We ran r²SCAN+rVV10 on monoclinic Ag₃ReBr₆Cl₂ [C2/m] and found that its plasma frequency is 1.15 eV, its rms Fermi velocity is 1.84 ×10⁵ m/s, its resistivity times mean free path is 77.0 ×10⁻¹⁶ Ω m², its lowest plasma frequency is 0.75 eV, its highest plasma frequency is 1.49 eV and its resistivity times mean free path along best axis is 51.3 ×10⁻¹⁶ Ω m².
We ran r2SCAN on SrZnSi [P63/mmc] and found that its plasma frequency is 1.75 eV, its rms Fermi velocity is 3.96 ×10⁵ m/s, its resistivity times mean free path is 73.7 ×10⁻¹⁶ Ω m², its lowest plasma frequency is 0.93 eV, its highest plasma frequency is 2.04 eV and its resistivity times mean free path along best axis is 56.8 ×10⁻¹⁶ Ω m².
We ran r2SCAN on hexagonal intermetallic Sc₃Mg₂Ni₃ [P6₃/mcm] and found that its plasma frequency is 2.86 eV, its rms Fermi velocity is 2.58 ×10⁵ m/s, its resistivity times mean free path is 17.3 ×10⁻¹⁶ Ω m², its lowest plasma frequency is 2.74 eV, its highest plasma frequency is 2.92 eV and its resistivity times mean free path along best axis is 16.9 ×10⁻¹⁶ Ω m².
When orthorhombic intermetallic CoNi₅Zn₆ [Cmmm] is calculated with r2SCAN, the plasma frequency is 4.53 eV, the rms Fermi velocity is 5.58 ×10⁵ m/s, the resistivity times mean free path is 14.2 ×10⁻¹⁶ Ω m², the lowest plasma frequency is 3.64 eV, the highest plasma frequency is 5.38 eV and the resistivity times mean free path along best axis is 9.81 ×10⁻¹⁶ Ω m².
When monoclinic intermetallic ScZrNi [Cm] is calculated with r2SCAN, the plasma frequency is 2.10 eV, the rms Fermi velocity is 2.01 ×10⁵ m/s, the resistivity times mean free path is 25.2 ×10⁻¹⁶ Ω m², the lowest plasma frequency is 1.37 eV, the highest plasma frequency is 2.83 eV and the resistivity times mean free path along best axis is 15.6 ×10⁻¹⁶ Ω m².
When rhombohedral intermetallic Zr₆RhPd [R-3] is calculated with r2SCAN, the plasma frequency is 3.13 eV, the rms Fermi velocity is 2.82 ×10⁵ m/s, the resistivity times mean free path is 15.4 ×10⁻¹⁶ Ω m², the lowest plasma frequency is 3.09 eV, the highest plasma frequency is 3.22 eV and the resistivity times mean free path along best axis is 14.9 ×10⁻¹⁶ Ω m².
When monoclinic Ca₂Pt₂GaGe₃ (calcium platinum gallium germanide) [Cm] is calculated with r2SCAN, the plasma frequency is 4.54 eV, the rms Fermi velocity is 6.55 ×10⁵ m/s, the resistivity times mean free path is 16.6 ×10⁻¹⁶ Ω m², the lowest plasma frequency is 4.25 eV, the highest plasma frequency is 4.79 eV and the resistivity times mean free path along best axis is 15.1 ×10⁻¹⁶ Ω m².
We ran r2SCAN on tetragonal intermetallic Zr₃Ru₂Rh [P4/mmm] and found that its plasma frequency is 4.42 eV, its rms Fermi velocity is 5.27 ×10⁵ m/s, its resistivity times mean free path is 14.2 ×10⁻¹⁶ Ω m², its lowest plasma frequency is 4.33 eV, its highest plasma frequency is 4.46 eV and its resistivity times mean free path along best axis is 14.0 ×10⁻¹⁶ Ω m².
When hexagonal intermetallic Ti₂Fe₃Ir [P6₃/mmc] is calculated with r2SCAN, the plasma frequency is 2.44 eV, the rms Fermi velocity is 1.84 ×10⁵ m/s, the resistivity times mean free path is 17.9 ×10⁻¹⁶ Ω m², the lowest plasma frequency is 2.14 eV, the highest plasma frequency is 2.95 eV and the resistivity times mean free path along best axis is 12.8 ×10⁻¹⁶ Ω m².
When orthorhombic Sc₃PtC₄ (scandium platinum carbide) [Immm] is calculated with r2SCAN, the plasma frequency is 2.80 eV, the rms Fermi velocity is 4.55 ×10⁵ m/s, the resistivity times mean free path is 30.0 ×10⁻¹⁶ Ω m², the lowest plasma frequency is 1.47 eV, the highest plasma frequency is 3.68 eV and the resistivity times mean free path along best axis is 18.5 ×10⁻¹⁶ Ω m².
We ran r2SCAN on trigonal intermetallic Y₂CuIn₃ [P3m1] and found that its plasma frequency is 2.09 eV, its rms Fermi velocity is 5.16 ×10⁵ m/s, its resistivity times mean free path is 60.4 ×10⁻¹⁶ Ω m², its lowest plasma frequency is 1.40 eV, its highest plasma frequency is 2.37 eV and its resistivity times mean free path along best axis is 48.3 ×10⁻¹⁶ Ω m².
We ran r2SCAN on NbMnB4 [P6/mmm] and found that its plasma frequency is 5.72 eV, its rms Fermi velocity is 6.23 ×10⁵ m/s, its resistivity times mean free path is 9.75 ×10⁻¹⁶ Ω m², its lowest plasma frequency is 5.47 eV, its highest plasma frequency is 5.84 eV and its resistivity times mean free path along best axis is 9.32 ×10⁻¹⁶ Ω m².
We ran r2SCAN on tetragonal Y₂Pt₃InSi₄ (yttrium platinum indium silicide) [P-4m2] and found that its plasma frequency is 4.59 eV, its rms Fermi velocity is 7.34 ×10⁵ m/s, its resistivity times mean free path is 18.6 ×10⁻¹⁶ Ω m², its lowest plasma frequency is 2.59 eV, its highest plasma frequency is 5.32 eV and its resistivity times mean free path along best axis is 14.3 ×10⁻¹⁶ Ω m².
When monoclinic ZnAs₄ (zinc arsenide) [P2₁/c] is calculated with r2SCAN, the plasma frequency is 0.69 eV, the rms Fermi velocity is 3.83 ×10⁵ m/s, the resistivity times mean free path is 411 ×10⁻¹⁶ Ω m², the lowest plasma frequency is 0.60 eV, the highest plasma frequency is 0.78 eV and the resistivity times mean free path along best axis is 324 ×10⁻¹⁶ Ω m².
When orthorhombic ScAlGe (scandium aluminum germanide) [Pnma] is calculated with r2SCAN, the plasma frequency is 2.96 eV, the rms Fermi velocity is 4.31 ×10⁵ m/s, the resistivity times mean free path is 27.7 ×10⁻¹⁶ Ω m², the lowest plasma frequency is 2.31 eV, the highest plasma frequency is 3.53 eV and the resistivity times mean free path along best axis is 22.2 ×10⁻¹⁶ Ω m².
When trigonal intermetallic FePd₇Cu₄ [P-3m1] is calculated with r2SCAN, the plasma frequency is 2.87 eV, the rms Fermi velocity is 2.97 ×10⁵ m/s, the resistivity times mean free path is 20.7 ×10⁻¹⁶ Ω m², the lowest plasma frequency is 2.36 eV, the highest plasma frequency is 3.09 eV and the resistivity times mean free path along best axis is 18.2 ×10⁻¹⁶ Ω m².